Calculated properties

r²SCAN predicts that Pr2AuP3 in Pnma has an elastic tensor component C11 of 135 GPa, an elastic tensor component C12 of 55.1 GPa, an elastic tensor component C13 of 67.0 GPa, an elastic tensor component C22 of 152 GPa, an elastic tensor component C23 of 42.1 GPa and an elastic tensor component C33 of 103 GPa.

r²SCAN+U+rVV10 gives monoclinic RbCoRuCl6 in C2, #5 a Co quadrupolar coupling constant C_Q (absolute value) of 82.2 MHz, a highest nuclear quadrupole resonance frequency of cobalt of 17.5 MHz, an EFG V_zz (Ru) of -18.7 ×10²¹ V/m², a quadrupole asymmetry parameter for ruthenium of 0.44, a Ru quadrupolar coupling constant C_Q (absolute value) of 208 MHz and a highest nuclear quadrupole resonance frequency of ruthenium of 60.3 MHz.

r²SCAN predicts that cubic ScCoPtAl in F-43m, #216 has an interband contribution to ε_2 at 0.5 eV of 40, an interband contribution to ε_2 at 0.75 eV of 10, an interband contribution to ε_2 at 1 eV of 7.9, an interband contribution to ε_2 at 1.25 eV of 20, an interband contribution to ε_2 at 1.5 eV of 22 and an interband contribution to ε_2 at 2 eV of 16.

r²SCAN predicts that tetragonal Ti4NiSb2 in I4/mcm, #140 has a Ti spin moment magnitude (with SOC) of 0.50 μ_B.